Simulation summary

Formula  Case  Theory  Remark  Adsorption energy (negative if bound) [eV]
CH3 adsorbed on Ru(0001) precovered with 1.3 (Cp) per nm²  1.59 nm² cell  rev-vdW-DF2  this method missed its lab check on clean surfaces  -2.39